Crystal; Space group; Method; Result
tetragonal Hf₂GeAs; P4/mmm, tetragonal; r2SCAN; mean interband ε2 from 800 to 2500 nm 9.8
tetragonal Sc₂Ru₅SiB₂; P4/mbm, tetragonal; r2SCAN; "interband ε2 (0.5 eV) 87; interband ε2 (0.75 eV) 44; interband ε2 (1 eV) 30; interband ε2 (1.25 eV) 18; interband ε2 (1.5 eV) 13; interband ε2 (2 eV) 14"